Calculated properties

[r2SCAN meta-GGA] scandium cobalt nickel boride Sc2Co5NiB4 (space group Cmmm): density of states within about 0.4 eV of the Fermi level = 0.480 states/eV per atom, highest zone-centre vibration of the computed cell = 737.6 cm⁻¹
[DFT (PBEsol)] Al4N3P (space group I-42m): elastic constant C13 = 127.3 GPa, elastic constant C33 = 186.5 GPa, elastic constant C44 = 128.2 GPa, Poisson's ratio (Hill average) = 0.268, Vickers hardness (empirical estimate) = 13.02 GPa, longitudinal speed of sound in a polycrystal = 9.502 km/s
[HSE06 hybrid DFT] strontium lead selenide SrPb5Se6 (space group C2/m): density = 7.444 g/cm³, mean distance to the nearest neighbour = 3.092 Å, lattice constant a = 7.584 Å, lattice constant b = 13.14 Å, lattice constant c = 7.586 Å, β of the conventional cell = 109.5 °
[HISS] intermetallic IrNiPb4 (space group P4/mmm) (remark: without LO-TO splitting): top optical phonon = 131 cm-1